crystal	space group	case	theory	remark	result
tetragonal Ag6Al2La	P4/mmm	Sn at the Al position, 1 in 8	r²SCAN	-	DOS near E_F (about ±0.4 eV) 0.385 states/eV per atom
orthorhombic CoGe2Hf2	Cmmm	-	HSE	-	DOS near E_F (about ±0.4 eV) 0.334 states/eV per atom
Pd2CuSn	Pmmm	Au substituting for Pd (site 3 of 5), 12.5% Au	SCAN+rVV10	-	DOS near E_F (about ±0.4 eV) 0.443 states/eV per atom
orthorhombic BiIn2S	Fddd	-	AM05	-	DOS near E_F (about ±0.4 eV) 0.318 states/eV per atom
rhombohedral Au2CaGa2Zn2	R-3m	Ag at the Au position, 12.5% Ag	GGA-PBEsol	-	DOS near E_F (about ±0.4 eV) 0.368 states/eV per atom
Cm3CdO4	Pm-3m	-	WC	not the ground state; doubtful	DOS near E_F (about ±0.4 eV) 0.802 states/eV per atom; spin polarization near the Fermi level -67.19 %
trigonal CInNbV	P-3m1	-	GGA-PBEsol	-	DOS near E_F (about ±0.4 eV) 0.584 states/eV per atom
Ta16V2N9	C2/m	close pair	HSE	-	DOS near E_F (about ±0.4 eV) 0.305 states/eV per atom